Calculated properties

| crystal | theory | remark | peak total electron-impact ionization cross section [Å²] |
|---|---|---|---|
| gaseous aniline | binary-encounter-Bethe (BEB) theory on G0W0 levels//ωB97X-D3(BJ) | this method missed its lab check | 17.0 |